Ir deposition on the (111) face of Ir via thermal ALD half-cycles of Ir(acac)3 and CH₃OH, doses: 10 Pa for 2 s then 100 Pa for 10 s, with 5 s purges, acac: acetylacetonate / a mean-field microkinetic model on RPBE//rev-vdW-DF2 (worse than guessing on published processes) (remark: this model missed its lab check; the model has no sink for the precursor's carbon, so any that stays limits growth; no growth of Ir; that may be false, as this functional puts deposition too far uphill) / net per-cycle Ir growth at 100 °C: 0.00 atoms/nm² / net per-cycle Ir growth at 200 °C: 0.00 atoms/nm² / net per-cycle Ir growth at 300 °C: 0.00 atoms/nm² / net per-cycle Ir growth at 400 °C: 0.00 atoms/nm²